Computed values

According to PBEsol ΔSCF on r²SCAN+rVV10 geometries, a surface Ru atom (bonded to 6 Al and 4 Ru, and to C of the adsorbate; 0.1 Å above the adsorbate-free surface's top heavy atom) beside intact adsorbed Mo(CO)6 on bare RuAl (110) substrate (surface concentration Γ = 1.00 nm⁻²) (remark: its lab check passed, but had no case like this; at best metastable, as a reacted form is lower) has a Ru 3d5/2 relative binding energy (substrate line set to zero) of 0.49 eV.